When a neutral H interstitial defect (H$_{\mathrm{i}}$) in La$_{10}$Ge$_{3}$As$_{3}$ (space group P31m, No. 157) (48-atom cell, from the pure elements) is calculated with r²SCAN, the formation enthalpy is -1.11 eV. We ran r2SCAN-L on a neutral Rh vacancy (V$_{\mathrm{Rh}}$) in Ti$_{2}$Ru$_{3}$RhAl$_{2}$ (space group Pmm2, No. 25) (32-atom cell, from the pure elements) (remark: doubtful: it includes the strain energy of another functional's geometry) and found that its formation enthalpy is 2.67 eV. When a neutral Sc self-interstitial (Sc$_{\mathrm{i}}$) in Sc$_{3}$RuGa$_{3}$Ge$_{2}$ (space group P31m, No. 157) (54-atom cell, from the pure elements) is calculated with r²SCAN, the formation enthalpy is 2.84 eV. We ran GGA-PBEsol on a neutral Ge vacancy (site 3 of 5) in Ba7Al4Ge9 (space group Fmm2) (40-atom cell, from the pure elements) and found that its formation enthalpy is 1.71 eV. When a neutral Ta-on-Bi antisite in Ba2BiTaO6 (space group R-3) (40-atom cell, from the pure elements) is calculated with GGA-PBEsol (remark: doubtful), the formation enthalpy is -1.86 eV. We ran HSE on a neutral N vacancy (V$_{\mathrm{N}}$) (2-fold site) in In$_{4}$Al$_{2}$N$_{3}$P$_{3}$ (space group Cm, No. 8) (36-atom cell, from the pure elements) (remark: doubtful: it includes the strain energy of another functional's geometry) and found that its formation enthalpy is 2.20 eV. We ran r2SCAN+D3(BJ)-ATM on a neutral Al vacancy (V$_{\mathrm{Al}}$) (9-fold site) in Ca$_{3}$Al$_{4}$Sn$_{2}$ (space group P31m, No. 157) (54-atom cell, from the pure elements) and found that its formation enthalpy is 1.02 eV. When a neutral Sn vacancy (V$_{\mathrm{Sn}}$) (5-fold site) in Ba$_{2}$Ag$_{4}$InSn$_{3}$ (space group P$\bar{4}$m2, No. 115) (30-atom cell, from the pure elements) is calculated with optB88-vdW (remark: doubtful: it includes the strain energy of another functional's geometry), the formation enthalpy is 1.24 eV. We ran GGA-PBEsol on a neutral Si vacancy (next to 4 Ir) in Ir3Si7 (space group Im-3m) (40-atom cell, Ir-rich) and found that its formation enthalpy is 0.53 eV. When a neutral W vacancy (V$_{\mathrm{W}}$) in HfW$_{2}$Fe$_{9}$ (space group R$\bar{3}$m, No. 166) (36-atom cell, from the pure elements) is calculated with GGA-PBEsol, the formation enthalpy is 3.62 eV. When neutral Mg on the Ge site (Mg$_{\mathrm{Ge}}$) in MgAl$_{2}$GeN$_{4}$ (space group Pm, No. 6) (32-atom cell, from the pure elements) is calculated with r2SCAN+D3(BJ)-ATM, the formation enthalpy is 2.25 eV. We ran SG4 on a neutral Te vacancy (V$_{\mathrm{Te}}$) in Pb$_{2}$CdSe$_{2}$Te (space group Immm, No. 71) (30-atom cell, from the pure elements) (remark: doubtful: it includes the strain energy of another functional's geometry) and found that its formation enthalpy is 1.99 eV.